| formula | system | theory | remark | result |
|---|---|---|---|---|
| bare C54-TiSi2(001) | surface Ti atom (bonded to 8 Si, and to Cl of the adsorbate; 0.1 Å above the adsorbate-free surface's top heavy atom; one of 3 alike) beside reacted InCl3 (split into In (on Si) and 3 × Cl (on Ti)), coverage 0.64 per nm² | PBEsol ΔSCF on r2SCAN+rVV10 geometries | its lab check passed, but had no case like this; the thin slab distorts; the surface is metastable, as it has a lower form; its calibration, in a metal, may not carry over; other products may be lower | core-level Ti 2p3/2 binding energy (from the Fermi level, calibrated to one measured line) 454.17 eV |
| bare TiN(100) | surface Ti atom (bonded to 5 N, and to Cl of the adsorbate; 0.1 Å below the adsorbate-free surface's top heavy atom; one of 3 alike) beside reacted PCl3 (split into Cl2P (on Ti) and Cl (on Ti)), coverage 0.86 per nm² | PBEsol ΔSCF on r2SCAN+rVV10 geometries | its lab check passed, but had no case like this; its calibration, in a metal, may not carry over; other products may be lower | core-level Ti 2p3/2 binding energy (from the Fermi level, calibrated to one measured line) 454.93 eV |
| chlorinated rutile TiO2(110), with 2.6 terminal Cl and 2.6 bridging Cl per nm² | surface Ti atom (bonded to 5 O, and to Br of the adsorbate; 2.4 Å below the adsorbate-free surface's top heavy atom) beside reacted HBr (split into Br (on Ti) and H (on O)), adsorbed at an areal density of 0.87/nm² | PBEsol ΔSCF on r2SCAN+rVV10 geometries | its lab check passed, but had no case like this; its calibration, in a metal, may not carry over; other products may be lower; less sure, as electrons probably drifted into a level that the hole pulls down; less sure for a transition metal in a compound | core-level Ti 2p3/2 binding energy (from the vacuum level of the adsorbate-free surface, calibrated to one measured line) 463.68 eV |